{"compound": "LiPdH2", "space_group": "P4/mmm, No. 123", "method": "phonons alone in PBEsol, at 300 K", "electron λ_mfp(300 K) [nm]": 18.9}
{"compound": "ThPtSi", "space_group": "I41md, No. 109", "method": "phonons alone in PBEsol, at 300 K", "electron λ_mfp(300 K) [nm]": 1.9}
{"compound": "ZrSnTe", "space_group": "P4/nmm, No. 129", "method": "phonons alone in PBEsol, at 300 K", "electron λ_mfp(300 K) [nm]": 15.2}
{"compound": "LaCo2NiB2", "space_group": "Cmmm", "method": "phonons alone in PBEsol, at 300 K", "electron λ_mfp(300 K) [nm]": 10.2}
{"compound": "Ti4N3", "space_group": "R-3m, No. 166", "method": "phonons alone in PBEsol, at 300 K", "electron λ_mfp(300 K) [nm]": 3.2}
{"compound": "LaGeBi", "space_group": "Cmcm", "method": "phonons alone in PBEsol, at 300 K", "electron λ_mfp(300 K) [nm]": 12.6}
{"compound": "TaPt", "space_group": "P4/mmm, No. 123", "method": "phonons alone in PBEsol, at 300 K", "electron λ_mfp(300 K) [nm]": 9.4}
{"compound": "CaBeSi", "space_group": "P4/nmm, No. 129", "method": "phonons alone in PBEsol, at 300 K", "electron λ_mfp(300 K) [nm]": 9.7}
{"compound": "Zr2PI2", "space_group": "P-3m1", "method": "phonons alone in PBEsol, at 300 K", "electron λ_mfp(300 K) [nm]": 8.2}
{"compound": "LuRh2In", "space_group": "Fm-3m, No. 225", "method": "phonons alone in r2SCAN, at 300 K", "electron λ_mfp(300 K) [nm]": 34.3}
{"compound": "Hf2Se", "space_group": "P63/mmc, No. 194", "method": "phonons alone in PBEsol, at 300 K", "electron λ_mfp(300 K) [nm]": 5.2}
{"compound": "Y3SnB", "space_group": "Pm-3m, No. 221", "method": "phonons alone in r2SCAN, at 300 K", "electron λ_mfp(300 K) [nm]": 8.7}
{"compound": "MgPdH", "space_group": "P213, No. 198", "method": "phonons alone in PBEsol, at 300 K", "electron λ_mfp(300 K) [nm]": 22.3}
{"compound": "LaPt2B", "space_group": "P6222, No. 180", "method": "phonons alone in r2SCAN, at 300 K", "electron λ_mfp(300 K) [nm]": 6.4}
{"compound": "La2Ge2S", "space_group": "R-3m, No. 166", "method": "phonons alone in PBEsol, at 300 K", "electron λ_mfp(300 K) [nm]": 5.0}
{"compound": "rock-salt YS", "space_group": "Fm-3m", "method": "phonons alone in PBEsol, at 300 K", "electron λ_mfp(300 K) [nm]": 5.3}